WC run on Hf2Ta3VC4 [C2] (remark: doubtful: it includes the strain energy of another functional's geometry) finished: energy of mixing from HfV2C2 and HfTa2C2 in the Immm structure = 16.68 meV/atom